First-principles data

[r2SCAN] LaAgAu3 (Imm2) (remark: doubtful: the cell and its end members may not have kept one structure): alloy formation enthalpy from the I4/mmm parent compounds LaAu4 and LaAg4 = -28.83 meV atom⁻¹